Calculated properties

substitutional W on the Hf site in freestanding 1T-HfS2 monolayer | r2SCAN+rVV10 (remark: such values missed their lab check) | (2+/+) CTL above the VBM: 0.02 eV | (2+/+) CTL below the CBM: 1.60 eV | absolute (+2/+1) transition level (vacuum level = 0): -6.69 eV | (+/0) CTL above the VBM: 0.55 eV | (+/0) CTL below the CBM: 1.08 eV | absolute (+1/0) transition level (vacuum level = 0): -6.16 eV
otherwise hydrogen-covered (0001) face of GaN subjected to +3.0% strain parallel to the surface, reaction NH2* + H* → NH3(g) (recombinative desorption) at two neighbouring top atoms (Ga-NH2 and Ga-H), H adatoms at 0.75 per surface atom, 1.11 nm² cell | r2SCAN+rVV10 | transition-state interatomic distance of the N–H bond made in the reaction: 1.45 angstrom | d(Ga–H) at the TS (bond cleaved): 1.80 angstrom | d(Ga–N) at the TS (bond cleaved): 1.93 angstrom | lower limit of the transition-state imaginary frequency: 1183 1/cm